Calculated properties

alpha-GaN, boron-for-gallium substitution adjacent to a boron-for-gallium substitution, charge +1, spin 1/2, about C1 symmetry, nucleus: B with 4 N at 1.60 to 1.66 Å, part of the defect, 1.6 Å from the atom with the most spin; HSE06 (remark: in a test radical the isotropic part was over 25% off the all-electron value); principal ¹¹B hyperfine value (smallest in size) -17.2 MHz; principal ¹¹B hyperfine value (middle in size) -25.0 MHz; principal ¹¹B hyperfine value (largest in size) -26.1 MHz; core-polarization part of the isotropic ¹¹B hyperfine coupling 2.19 MHz